Simulation summary

We ran r2SCAN+D4 on CuAgBr₂ in P4̄m2 (remark: doubtful: the cell and its end members may not have kept one structure) and found that its energy of mixing from AgBr and CuBr in the F-43m structure is 4.713 meV/atom.